compound, case, functional, remark, segregation energy from a substitutional site in bulk Ru (negative if bound) [eV]
Zn-doped (101̄1)[12̄10] symmetric tilt GB in hcp Ru, "substituting for Ru 1.9 Å from the boundary plane, one solute atom per 0.66 nm²", r2SCAN, this method missed its lab check, -0.21